Calculated properties

WReSe4, sheet | r2SCAN | vacuum work function: 4.3 eV
In2SeS(100) surface in Pmn21, 10.1-Å-thick slab | mBEEF | electron affinity (EA): 4.3 eV
V4C3 in Cmmm, neutral C vacancy (site 1 of 2), 28-atom cell | v2-sregTM | average DOS within approximately ±0.4 eV of the Fermi level: 0.655 states/eV per atom
magnesium sulfide MgS2 in R-3m, (11-20) surface plane, 9.8-Å-thick slab | HSE06@PBE | electron affinity (EA): 3.5 eV
vanadium rhodium carbide V2RhC in P63/mmc, (11-20) surface plane, 5.7-Å-thick slab | r2SCAN | average DOS within approximately ±0.2 eV of the Fermi level: 0.943 states/eV per atom
Mg2Zn3Se4Te in R3m, neutral Te-on-Se antisite (site 4 of 4), 40-atom cell, from the pure elements | BEEF-vdW | energy of formation: 1.0 eV
W2Mo2P5As3 in Cm, neutral Mo-on-W antisite defect (next to 3 As and 4 P), 36-atom simulation cell | r2SCAN | average nearest-neighbor outward relaxation at the defect site: 0.001 Å | maximum host-atom displacement: 0.007 Å
Co-Pd-Ni-Pt compound Co2Pd4NiPt in Pm | SOGGA11 | magnetic moment per atom: 0.7 Bohr magnetons per atom
barium calcium cadmium arsenide BaCaCdAs2 in Cmc21, (100) surface plane, 8.8-Å-thick slab | r2SCAN | IP: 3.8 eV
Ca-Pb compound CaPb in P4/mmm, (110) surface plane, 5.0-Å-thick slab | LDA (remark: doubtful: it includes the strain energy of another functional's geometry) | surface energy per unit area: 0.6 J/m²
Ba-Au-In-Sn compound BaAu2InSn in P4/nmm, (110) surface plane, 4.9-Å-thick slab | WC | vacuum work function: 3.1 eV
Ti-Ni-Al-Bi compound Ti2Ni2AlBi in I-42d, (110) surface plane, 10.3-Å-thick slab | HSE06 | IP: 4.1 eV
palladium thallium hydride Pd3TlH in Pm-3m, Ge incorporated on the Tl sublattice, substituted fraction x = 1/7 | rMS-RPBEl (remark: doubtful: it includes the strain energy of another functional's geometry) | energy of substitution: -0.3 eV
Mg2Au3Bi in P4/mmm, (101) surface, 6.3 Å film | r2SCAN (remark: doubtful) | average DOS within approximately ±0.2 eV of the Fermi level: 0.388 states/eV per atom
YSeF (yttrium fluoroselenide) in P63/mmc, Bi incorporated on the Se sublattice, substituted fraction x = 1/18 | HSE06 | calculated width of the largest electronic gap close to E_F: 0.934 eV | total spin magnetic moment of the cell: 1 Bohr magnetons | max. atomic spin moment m_s: 0.335 Bohr magnetons
CsK2AsO4 in I-42m, (100) surface, 6.4 Å film | r2SCAN | surface energy per unit area: 0.3 J/m²